Calculated properties

## In-Ga-Zn oxide (amorphous, 1:3:2 metal atomic ratio), Zn atom (bonded to 4 O; 2.86 Å from the defect) at an O vacancy holding two H (charge +2; as one H on metal and a hydroxyl; the missing O was bonded to 1 Ga and 3 Zn; nearest metals Zn at 1.8 Å, Zn at 1.9 Å, Ga at 2.2 Å, Zn at 2.9 Å and Ga at 3.3 Å)
HSE06 on r²SCAN geometries results
remark: such values missed their lab check; a learned potential made the glass
⁶⁷Zn NQCC (C_Q): 15.7 MHz

## InAlP2 [P-4m2], As on In's site
HSE06 results
emission FWHM at 300 K for electron capture in charge state +1: 0.27 eV

## cubic CSi [F$\bar{4}$3m], substitutional Ti on the Si site at the C core of the Lomer edge dislocation, Burgers vector 1/2⟨110⟩, line along ⟨110⟩, glide plane (001), core structure: 5/7 ring, one defect per 12.3 Å of line
r2SCAN results
remark: this method missed its lab check in Si; the crystal between the cell's cores is strongly sheared
segregation energy to the dislocation with E$_{F}$ at VBM + 0.34 eV, sign chosen so that positive means attraction: 1.31 eV
segregation energy to the dislocation with E$_{F}$ at VBM + 1.66 eV, sign chosen so that positive means attraction: 1.31 eV

## rutile GeO2 [P42/mnm], Hg on Ge's site, net spin 1 μB at charge -1 and 0 μB at charge -2
HISS results
remark: such barriers missed their lab check, and real ones can be far lower
classical e⁻ capture barrier (CCD curve crossing, q$_{initial}$ = -1): 0.22 eV
Marcus barrier for electron capture in charge state -1: 0.27 eV
hole capture barrier E$_{b}$ (classical, CCD, initial charge state q = -2): 1.08 eV
Marcus barrier height for hole trapping at the defect with charge -2: 0.79 eV

## cyclo[CH(SiCl3)CHCHCHCH] adsorbed on Si-terminated HfSi(210) (axes b < c < a)
detailed balance with unit sticking on optB88-vdW//rev-vdW-DF2 results
remark: the same calculation in rev-vdW-DF2 missed its lab check on binding energies
log₁₀ of the desorption rate coefficient in s⁻¹ at 200 °C: 4.7
log₁₀ of the desorption rate coefficient in s⁻¹ at 300 °C: 6.9
log₁₀ of the desorption rate coefficient in s⁻¹ at 400 °C: 8.4

## a-LaAlO$_{3}$, one N2 molecule, at one cell's bottleneck, in a ring of 2 Al, 2 La and 4 O atoms, centred 1.54 Å from the nearest atom of the undisturbed glass, closest contact N to O 2.32 Å
r²SCAN+rVV10 results
remark: a learned potential made the glass; bonds of the glass change; a lower path may be missing
length of the activated jump: 5.3 Å
maximum net displacement of a glass atom in the jump over the barrier: 1.6 Å
migration energy E$_{m}$ for that individual jump from its shallower side, computed with coarser settings: 1.45 eV
ΔE‡ for that one hop from the deeper to the shallower site (coarser settings): 2.48 eV

## Ir [Fm-3m], Cu-O pair (Cu on Ir's site and O off-centre on a vacant Ir site), 108-site supercell, 3.34 Å apart, on lattice sites 3.85 Å apart, sharing 2 host neighbours, O beside 3 Ir
PBEsol on rescaled r²SCAN geometries results
remark: the same calculation in r2SCAN missed its lab check on indium's pairs in Cu and Ag; may include binding to the vacancy beside O
binding energy of the complex (positive if association is favoured): -0.013 eV

## In-Ga-Zn oxide (amorphous, 1:2:1 metal atomic ratio), O atom (bonded to 1 In, 1 Ga and 1 Zn; 3.16 Å from the defect) at an O vacancy (charge +2; the missing O was bonded to 2 Ga and 2 Zn; nearest metals Ga at 2.1 Å, Zn at 2.2 Å, Zn at 2.5 Å, Ga at 2.6 Å and Ga at 3.4 Å)
r2SCAN results
remark: such values missed their lab check; a learned potential made the glass
C_Q(¹⁷O): 4.22 MHz
EFG asymmetry parameter η: 0.47

## dissociation step *N$_{2}$ → 2 *N on the (110) facet of RuAl terminated by both Al and Ru
rev-vdW-DF2 results
length of the breaking N-N bond at the TS: 1.74 Å
TS imaginary mode frequency with a frozen slab (absolute value): 520 cm⁻¹
Bader charge on the adsorbate in the transition state (net): -1.95 e
zero-point energy correction to the forward activation energy: -0.08 eV

## Ti$_{3}$AlC(001)/m-HfO$_{2}$(001)/Ti$_{3}$AlC(001) stack, interstitial C (0.5 Å outside the electrode's outer plane; nearest its centre are C at 0.0 Å, Al at 2.0 Å and Al at 2.0 Å) in a stack
PBEsol on r²SCAN geometries results
remark: atoms' shifts narrowly missed their lab check; one small model of the interface; the stack's own moments are left out
defect-induced O 1s core-level binding energy shift (initial-state approximation, single atom at 2.9 Å from the defect centre, higher-valued of 2 groups there): -0.10 eV
defect-induced O 1s BE shift without final-state effects (mean of 2 atoms 3.1 Å from the defect center): -0.01 eV
defect-induced C 1s BE shift without final-state effects (mean of 2 atoms 3.2 Å from the defect center): -0.01 eV
defect-induced initial-state O 1s core-level shift for one atom 3.2 Å from the defect center: -0.11 eV
defect-induced initial-state Hf 4f core-level shift for one atom 3.3 Å from the defect center: 0.08 eV
defect-induced Ti 2p BE shift without final-state effects (mean of 2 atoms 3.8 Å from the defect center): -0.03 eV

## amorphous In$_{2}$O$_{3}$, O atom (bonded to 3 In; 3.79 Å from the defect) at interstitial H (charge -1; as a hydroxyl; nearest metals In at 2.5 Å, In at 2.6 Å, In at 2.8 Å, In at 2.8 Å and In at 3.0 Å)
LAK on r²SCAN geometries results
remark: such values missed their lab check; a learned potential made the glass; it may ionize in a larger cell; metals trap two of the electrons, and in HSE06 such forms are almost never as stable as charge +1; includes a lasting rearrangement of the glass
C_Q(¹⁷O): 2.99 MHz

## a-Ga-Zn-O (cation ratio Ga:Zn = 1:5), Zn atom (neighbours O at 1.86, 2.07 and 2.14 Å; H at 1.61 Å; nearest metal Ga at 2.77 Å; 1.61 Å from the defect) at interstitial H (charge -1; as H on metal; nearest metals Zn at 1.6 Å, Zn at 1.8 Å, Zn at 3.1 Å, Zn at 3.2 Å and Ga at 3.3 Å)
LAK ΔSCF on r²SCAN geometries results
remark: not checked against measurements; a learned potential made the glass; usually not the lowest form at this charge; without the cell's charged background, about 0.2 eV higher per unit of positive charge
ΔE$_{B}$(Zn 2p) with respect to the pristine-film Zn average: -0.10 eV